DFT results

When CaFe7O12 in #204 (on the lattice of CaZn7O12) is calculated with PBEsol, the reflectance at 589 nm is 31.90 %, the refractive index at 589 nm is 2.135, the extinction coefficient at 589 nm is 1.647, the refractive index at 193 nm is 1.330 and the extinction coefficient at 193 nm is 1.211.

In experiments on ZnSiN2 (Pna21), the refractive index is 2.18 (film, at 676.4 nm, in the basal plane, TM guided mode, assumed to be n_y). We ran r2SCAN on zinc silicon nitride in #166 (on the lattice of ZnCN2) and found that its reflectance at 589 nm is 50.18 %, its refractive index at 589 nm is 3.845, its extinction coefficient at 589 nm is 2.720, its refractive index at 193 nm is 1.752 and its extinction coefficient at 193 nm is 1.159.

When InSbSeTe2 in R3m (at 8 GPa) is calculated with r²SCAN+D3(BJ), the reflectance at 589 nm is 55.92 %, the refractive index at 589 nm is 4.513, the extinction coefficient at 589 nm is 3.250, the refractive index at 193 nm is 1.428 and the extinction coefficient at 193 nm is 1.828.

We ran PBEsol on Mn2CrGaO6 in #146 and found that its reflectance at 589 nm is 25.49 %, its refractive index at 589 nm is 2.614, its extinction coefficient at 589 nm is 0.986, its refractive index at 193 nm is 1.937 and its extinction coefficient at 193 nm is 1.552.

We ran r2SCAN on La4NiPt3Sn2 in #8 and found that its reflectance at 589 nm is 49.56 %, its refractive index at 589 nm is 2.953, its extinction coefficient at 589 nm is 2.792, its refractive index at 193 nm is 1.220 and its extinction coefficient at 193 nm is 2.135.

When Ti4N3 in #139 (at 10 GPa) is calculated with r2SCAN, the reflectance at 589 nm is 56.59 %, the refractive index at 589 nm is 2.491, the extinction coefficient at 589 nm is 3.281, the refractive index at 193 nm is 2.062 and the extinction coefficient at 193 nm is 1.712.

We ran r2SCAN on YWAs3 in #11 (-1.5% biaxial strain in the (001) plane, other dimensions held) and found that its reflectance at 589 nm is 38.48 %, its refractive index at 589 nm is 2.705, its extinction coefficient at 589 nm is 1.965, its refractive index at 193 nm is 1.523 and its extinction coefficient at 193 nm is 1.653.

When Pb2CdSnTe4 in Cmmm is calculated with rMS-RPBEl, the reflectance at 589 nm is 67.09 %, the refractive index at 589 nm is 5.172, the extinction coefficient at 589 nm is 4.977, the refractive index at 193 nm is 1.396 and the extinction coefficient at 193 nm is 1.748.